DFT results

N-doped m-ZrO₂ (P21/c), 3.12% of anion sites substituted, with 1.56% compensating O vacancies, Zr₃₂O₆₁N₂ supercell in its lowest-energy orientation, clamped to the 0% biaxially strained (001) plane of the polar phase / r²SCAN+rVV10 / effective coordination number (ECN) of Zr: 6.6 / average bond distance of Zr to its bonded neighbors: 2.140 Å / effective coordination number (ECN) of N: 3.8 / average bond distance of N to its bonded neighbors: 2.138 Å / effective coordination number (ECN) of O: 3.4 / average bond distance of O to its bonded neighbors: 2.140 Å
freestanding (100)-oriented monoclinic HfO₂ (P21/c) thin film with a thickness of 6 cation layers, 1-by-2 cell, both faces clean / r²SCAN+rVV10 (remark: not checked against measurements; the k-mesh can miss a band edge) / χ (bulk CBM, two-surface average): 3.38 eV
bare Ru(0001), inhibitor layer of 1-hexene (bound by BuCHCH2 → C6H11* + ½ H2), 1.57 nm² cell / rev-vdW-DF2//r²SCAN+rVV10 (remark: r2SCAN+rVV10 missed its lab check on layers' densities and losses; the full layer's count is a toss-up) / stepwise reaction energy per added molecule for a coverage increase from 3.8 to 4.4 molecules/nm²: -1.07 eV / stepwise reaction energy per added molecule for a coverage increase from 4.4 to 5.1 molecules/nm²: -0.08 eV
tetragonal dizirconium silicide (Zr₂Si) in I4/mcm, O substituting for Si in an off-center position / RPBE (remark: not checked against measurements) / defect formation energy relative to the lowest-energy O site at the Zr-rich limit where a native defect becomes spontaneous: 0.11 eV / defect formation energy relative to the lowest-energy O site at the Si-rich limit where a native defect becomes spontaneous: 3.78 eV / formation energy above that of the most favorable O site, for chemical potentials at the middle of their allowed range: 1.95 eV
cubic zinc-blende AlN with 41.7% of the cations substituted by Sc, cell and ions relaxed to zero stress, single Al₂₈Sc₂₀N₄₈ SQS cell / PBEsol (remark: not checked against measurements) / energy relative to the wurtzite phase: 48.9 meV per formula unit
HBr attack on a GeH₂(OH)-SGeH₃ cluster representing GeS₂ with Ge–S bond rupture in aqueous medium, microsolvated by 3 additional H2O, c(preassociated etchant) = 1 mol/L, direct path without an adduct / r²SCAN-D4/SMD//B3LYP-D4 (remark: this method missed its lab check; the change with temperature is unreliable) / log₁₀(k_TST/s⁻¹) per bond (80 °C, [preassociated etchant] = 1 M): 1.7
C at the Σ3 (111)[1-10] symmetric tilt grain boundary in fcc Rh, one solute atom per 0.75 nm² / PBEsol (remark: the same calculation in r2SCAN missed its lab check) / lowest segregation energy, referenced to an interstitial site in bulk Rh (negative values favour segregation): 0.00 eV
oxygen vacancy (V_O) in amorphous gallium zinc oxide with Ga:Zn = 1:5, 150-atom model no. 1 / r2SCAN (remark: a learned potential made the glass; not checked against measurements) / macroscopic migration barrier, highest saddle on the easiest long-range path minus deepest-site energy, q = +2: 1.38 eV